First-principles data

Within r2SCAN, Na8GdGa4AlGe6O24(BH4)2 (P-4) (remark: the magnetic order is undecided) is found to have a maximum on-site magnetic moment of 6.80 μ_B, a saturation magnetization of 0.11 T and a FM stabilisation energy against the most favourable competing order of 0.0 meV per magnetic atom.
KCu₃O₄ (No. 123) was studied in r2SCAN+U, where its maximum on-site magnetic moment equals 0.62 μ_B, its saturation magnetization equals 0.00 T and its FM stabilisation energy against the most favourable competing order equals -191 meV per magnetic atom.
Within r2SCAN+U, NiVO₃ (No. 2) is found to have a maximum on-site magnetic moment of 1.65 μ_B, a saturation magnetization of 0.00 T and a FM stabilisation energy against the most favourable competing order of -31 meV per magnetic atom.
MnSnAs₂ (No. 122) was studied in r2SCAN, where its maximum on-site magnetic moment equals 4.12 μ_B, its saturation magnetization equals 0.00 T and its FM stabilisation energy against the most favourable competing order equals -96 meV per magnetic atom.
AgPd7O12 (P2/m) was studied in r2SCAN, where its maximum on-site magnetic moment equals 0.37 μ_B, its saturation magnetization equals 0.01 T and its Fermi-level spin polarization magnitude equals 40 %.
Within r2SCAN, Co₂RuAl₂Te (No. 129) is found to have a maximum on-site magnetic moment of 1.32 μ_B, a saturation magnetization of 0.00 T, a Fermi-level spin polarization magnitude of 0.00 % and a FM stabilisation energy against the most favourable competing order of -39.9 meV per magnetic atom.
Within r2SCAN, Ca₅O(PO₄)₃ (No. 176) is found to have a maximum on-site magnetic moment of 0.86 μ_B, a saturation magnetization of 0.00 T and a FM stabilisation energy against the most favourable competing order of -8 meV per magnetic atom.
Within r2SCAN, Ag₂₃SnTcSb₇O₃₂ (No. 5) is found to have a maximum on-site magnetic moment of 1.10 μ_B and a saturation magnetization of 0.01 T.
Nd₃Y₂Ge₃ (No. 193) was studied in r2SCAN (remark: 4f moments left out; the magnetic order is undecided), where its maximum on-site magnetic moment equals 0.12 μ_B, its saturation magnetization equals 0.05 T, its Fermi-level spin polarization magnitude equals 19 % and its FM stabilisation energy against the most favourable competing order equals 1 meV per magnetic atom.
Within r2SCAN, TaMnSi₄ (No. 123) (remark: the magnetic order is undecided) is found to have a maximum on-site magnetic moment of 1.73 μ_B, a saturation magnetization of 0.00 T, a Fermi-level spin polarization magnitude of 0.00 % and a FM stabilisation energy against the most favourable competing order of -3 meV per magnetic atom.
Ba₇LaMnNb₁₅O₄₈ (No. 1) was studied in r2SCAN (remark: the magnetic order is undecided), where its maximum on-site magnetic moment equals 2.45 μ_B, its saturation magnetization equals 0.04 T and its FM stabilisation energy against the most favourable competing order equals 0.0 meV per magnetic atom.
Within r2SCAN, FeCo2As3 (Pnma) is found to have a maximum on-site magnetic moment of 1.92 μ_B, a saturation magnetization of 0.08 T, a Fermi-level spin polarization magnitude of 42 % and a FM stabilisation energy against the most favourable competing order of -53 meV per magnetic atom.